First-principles data

According to hybrid DFT (HSE06), Cs3InP2 (Ibam, No. 72) has a calculated band gap of 1.30 eV.
According to optB88-vdW, ScIrGa2 (Cmcm) (at 3 GPa) has a calculated band gap of 0.00 eV.
According to hybrid DFT (HSE06), In2GaAsP2 (Imm2, No. 44) has a calculated band gap of 1.30 eV.
According to HSEsol, ordered Mg0.5Hg1.5La (P4/mmm, No. 123) has a calculated band gap of 0.00 eV.
According to HSE12s, Ni2AuGa (P4/mmm, No. 123) (-1.2% biaxial strain in the (001) plane) has a calculated band gap of 0.00 eV.
According to hybrid DFT (HSE06), Pd2Pt2Ge (Pm, No. 6) has a calculated band gap of 0.00 eV.
According to PBEsol+DMFT, PtPd3Mn4 (I4/mmm, No. 139) (-2.4% uniaxial strain along [100]) has a calculated band gap of 0.00 eV.
At the DFT (LDA) level, Ca3Nb2O8 (R-3m) shows a calculated band gap of 4.03 eV.
According to hybrid DFT (HSE06), BaBi (P-6m2, No. 187) has a calculated band gap of 0.00 eV.
At the HSE12s level, MnFe2Ni (I4/mmm) (-1% biaxial strain in the (001) plane) (remark: doubtful: it relaxed to a cell whose proportions differ from the given one's by over 8%) shows a calculated band gap of 0.00 eV.
According to hybrid DFT (HSE06), CsInCl2 (C2/c, No. 15) (on the lattice of CsInBr2) has a calculated band gap of 3.54 eV.
According to r2SCANh, TiSiC2 (R3m, No. 160) has a calculated band gap of 2.11 eV.
According to DFT-PBEsol, LaFeSi2 (C2/m, No. 12) has a calculated band gap of 0.00 eV.
According to hybrid DFT (HSE06), Sr2ZnWO6 (I4/m) has a calculated band gap of 4.71 eV.
According to PBEsol+D3(BJ), ordered AlP0.75As0.25 (R3m, No. 160) (-0.5% biaxial strain in the (0001) plane) has a calculated band gap of 1.17 eV.
At the hybrid DFT (HSE06) level, SrCdC2N4 (Cmcm) shows a calculated band gap of 3.71 eV.